Calculations on holes in SrZr(PO₄)₂ [P1̄] with r²SCAN + spin-orbit coupling (remark: The holes are so heavy that they may hop rather than move in bands, which the calculation assumes) yield a thermopower at 300 K for a doping level of 1e+18 cm⁻³ of 685 μV K⁻¹, a thermopower at 300 K for a doping level of 1e+19 cm⁻³ of 487 μV K⁻¹, a thermopower at 300 K for a doping level of 1e+20 cm⁻³ of 292 μV K⁻¹ and a thermopower at 300 K for a doping level of 1e+21 cm⁻³ of 125 μV K⁻¹. With DFT (r2SCAN), we obtain for EuBi2O4Br [P4/mmm] (at 300 K) a phonon thermal conductivity along the a axis of 10 W/mK, a lattice thermal conductivity κl in the b direction of 10 W/mK and a c-axis lattice thermal conductivity of 1.7 W/mK. With DFT (r2SCAN), we obtain for Ba₂TaMoN₅ [Cmc2₁] (temp. 600 K) a κph of 1.7 W/mK, an isotopically pure lattice thermal conductivity of 1.7 W/mK, a lattice thermal conductivity of a polycrystal with 100 nm grains of 1.5 W/mK, a lattice thermal diffusivity of 0.74 mm²/s, a heat capacity at constant volume (Cv) of 2.29 MJ/(m³ K) and a Cv-weighted anharmonic phonon linewidth as % of frequency of 5.5. With DFT (r2SCAN), we obtain for CdSiP₂ [I4̄2d] a k²_max (thickness-shear mode) of 0.5 %, a maximum effective transverse piezoelectric coefficient e31,f of 0.19 C m⁻² and a maximum energy harvesting figure of merit of 0.3 GPa. With r²SCAN + spin-orbit coupling, we obtain for holes in AgIn3As2S2 [P-4m2] (remark: The undoped crystal's own electrons and holes change the coefficient by 10 μV/K or more up to 10¹⁸ per cm³ at 300 K, up to 10¹⁹ at 600 K and up to 10²⁰ at 900 K, and the second set's often at heavier doping and lower temperature too. Those values, of which some even have their sign reversed, hang on the gap, and on giving electrons and holes the same relaxation time. r2SCAN usually makes a gap too narrow. HSE06 gives these bands a gap of 0.66 eV) a thermopower at 600 K for a doping level of 1e+18 cm⁻³ of -107 μV K⁻¹, a thermopower at 600 K for a doping level of 1e+19 cm⁻³ of 290 μV K⁻¹, a thermopower at 600 K for a doping level of 1e+20 cm⁻³ of 248 μV K⁻¹ and a thermopower at 600 K for a doping level of 1e+21 cm⁻³ of 101 μV K⁻¹. Calculations on AgMoO3F [P21/m] with DFT (r2SCAN) yield a nearest-neighbour bond length d(Mo–O) of 1.69 Å, a nearest-neighbour bond length d(Mo–F) of 2.05 Å and a nearest-neighbour bond length d(Ag–O) of 2.34 Å. With r²SCAN and r²SCAN+rVV10, we obtain for Ag₂S₃ [Fdd2] (remark: signs depend on the cell's orientation) an electronic term of the EO tensor element r13 of -1.95 pm/V, an electronic term of the EO tensor element r51 of -3.00 pm/V, an electronic term of the EO tensor element r33 of -2.51 pm/V, an electronic term of the EO tensor element r23 of 0.47 pm/V and an electronic term of the EO tensor element r42 of 0.54 pm/V. Calculations on electrons in LaAg5F8 [I-4m2] with r²SCAN + spin-orbit coupling yield a maximum power factor per unit relaxation time (PF/τ) at 300 K of 3.2 ×10¹⁰ W/(m K² s), a maximum power factor per unit relaxation time (PF/τ) at 600 K of 8.7 ×10¹⁰ W/(m K² s) and a maximum power factor per unit relaxation time (PF/τ) at 900 K of 16 ×10¹⁰ W/(m K² s). Calculations on Ba3Sr3Bi2N2 [P63/mmc] with r²SCAN+rVV10 and r²SCAN yield a band center of the strongest IR absorption of 287 cm^-1, an IR intensity of the most intense mode of 5581 km/mol, a combined IR intensity of all vibrational modes of 9817 km/mol and a highest polar LO phonon frequency of 364 cm^-1. Calculations on holes in Rb₂BeF₄ [Pnma] with r²SCAN + spin-orbit coupling (remark: The holes are so heavy that they may hop rather than move in bands, which the calculation assumes) yield a thermopower at 900 K for a doping level of 1e+18 cm⁻³ of 909 μV K⁻¹, a thermopower at 900 K for a doping level of 1e+19 cm⁻³ of 710 μV K⁻¹, a thermopower at 900 K for a doping level of 1e+20 cm⁻³ of 512 μV K⁻¹ and a thermopower at 900 K for a doping level of 1e+21 cm⁻³ of 314 μV K⁻¹. With DFT (r2SCAN), we obtain for BiZn₂SbO₆ [R3] a k²_max (thickness-shear mode) of 6.3 %, a maximum effective transverse piezoelectric coefficient e31,f of 0.98 C m⁻² and a maximum energy harvesting figure of merit of 1.9 GPa. Calculations on beta-MoB [Cmcm] with DFT (r2SCAN) yield a Drude plasma frequency in the a direction of 6.1 eV, a b-axis plasma energy of 6.8 eV and a plasma frequency ωp along c of 7.7 eV. With DFT (r2SCAN), we obtain for SrYCuSeS₂ [Cmcm] an average LO phonon energy of 29 meV. Calculations on Ca₂BeSi₂O₇ [P4̄2₁m] with DFT (r2SCAN) yield a stiffness coefficient c11 of 225 GPa, a stiffness coefficient c12 of 81.8 GPa, a stiffness coefficient c13 of 60.8 GPa, a stiffness coefficient c33 of 208 GPa, a stiffness coefficient c44 of 49.5 GPa and a stiffness coefficient c66 of 93.6 GPa. Calculations on CsNaS [P4/nmm] (temp. 300 K) with r²SCAN+rVV10 yield a phonon thermal conductivity along the a axis of 1.9 W/mK, a lattice thermal conductivity κl in the b direction of 1.9 W/mK and a c-axis lattice thermal conductivity of 1.3 W/mK. With r²SCAN+rVV10, we obtain for Ba2La2Se5 [Cmce] (at 300 K) a phonon frequency below which 50% of the heat is carried for a grain size of 100 nm of 44 cm^-1 and a phonon frequency below which 90% of the heat is carried for a grain size of 100 nm of 117 cm^-1.